Calculations on NbTaSc2Se8 (C2) with r²SCAN yield a lowest optical-branch frequency at the BZ center (negative for an imaginary mode) of 63.26 1/cm. Calculations on Al4PAs2Sb (R3m) (+1% uniaxial strain along [0001]) with r²SCAN yield a lowest optical-branch frequency at the BZ center (negative for an imaginary mode) of 53.42 1/cm, an average lattice thermal conductivity at 300 K of 35.83 W/(m·K), a lattice thermal conductivity perpendicular to the c axis at 300 K of 43.11 W/(m·K) and an isotopically pure lattice thermal conductivity κ_pure at 300 K, averaged over x, y and z of 36.19 W/(m·K). With PET-OMat-S (machine-learned potential), we obtain for Sn3PtBa (I4mm) a lowest optical-branch frequency at the BZ center (negative for an imaginary mode) of 57.00 1/cm. With HSEsol, we obtain for CuSrGe (I4_1md) a lowest optical-branch frequency at the BZ center (negative for an imaginary mode) of 88.68 1/cm.